{"compound": "α-AlF3(01-12) at its fivefold site", "system": "top Al atom (originally bonded to 5 F) carrying 3 acnac (the surface has 3 F fewer; acnac = 4-iminopent-2-en-2-olate), 1.92 nm² cell", "method": "r²SCAN+rVV10", "remark": "a state may be metastable", "Bader charge of the Al atom [e]": 2.57, "Σq_Bader over the ligands [e]": -2.41, "outward displacement of the Al atom [Å]": 3.31, "number of bonds anchoring the aluminum atom to the surface that remain": 0}